Within HSE06 on r2SCAN geometries, an O atom (bonded to 1 In and 2 Ga; 3.93 Å from the defect) at interstitial H (charge +1; as a hydroxyl; nearest metals Ga at 2.3 Å, In at 2.5 Å, In at 2.8 Å, In at 3.1 Å and Zn at 3.2 Å) in melt-quenched amorphous InGaZnO4 (quench rate 3 K/ps) (remark: such values missed their lab check; a learned potential made the glass) is found to have a quadrupole coupling C_Q of ¹⁷O of 2.55 MHz.